At the r2SCAN+rVV10 level, the reaction Al(SCH3)2* + F* + CH3SH(g) → Al(SCH3)3* + HF(g) at a top Al atom (originally bonded to 6 F) on 6-coordinate surface site on α-AlF3(01-12) (A = 1.92 nm² per surface cell) (remark: not checked against measurements; a state may be metastable) shows a reaction energy of the ligand's uptake of 1.97 eV.